Calculated properties

[r²SCAN+rVV10] α-quartz SiO₂(101̄0) with a vicinal silanol density of 7.6 nm⁻², etch step (*O)3SiF + HF(g) + NH3(g) → (*O)2SiF2 + *OH + NH3(g) (HF breaking the Si-O back bond, with NH3 as the proton's relay), computational cell spanning 1.31 nm² in the surface plane (remark: a proton is already shared or passed in the adsorbed state; the reference surface relaxed to a lower form): ΔE_ZPE, adsorbed reactant to TS = -0.06 eV, ZPVE correction to ΔE_coads of the two molecules in the pre-reaction state = 0.24 eV